[r²SCAN0] LuCo3B2 [P6/mmm, hexagonal]: Debye temperature T_D = 541 K [expt.: Debye temperature 476 K (calorimetric, specific heat)]